| compound | space group | case | theory | remark | result | observed |
|---|---|---|---|---|---|---|
| triclinic BAlSbAs | No. 1 | neutral missing Al atom (VAl) (site 3 of 4), 48-atom cell, μi = μi(pure element) | AM05 | doubtful: it includes the strain energy of another functional's geometry | energy of formation 1.34 eV | - |
| wurtzite gallium(III) antimonide | - | (11-20) face, film 12.9 angstroms in thickness | DFT (LDA) | - | ionization potential (IP) 4.80 eV | GaSb (F-43m): ionisation energy = 4.8 eV (photoemission threshold) |
| GaBP2 | P-4m2 | - | PET-MAD-S 1.6 (machine-learned potential) | doubtful: the cell and its end members may not have kept one structure | E_mix (ref. GaP and BP, both F-43m) 223.3 meV per atom | - |
| tetragonal dimanganese boride | No. 140 | (101) face, film 6.4 angstroms in thickness | DFT-r2SCAN | doubtful | electron work function 4.51 eV | - |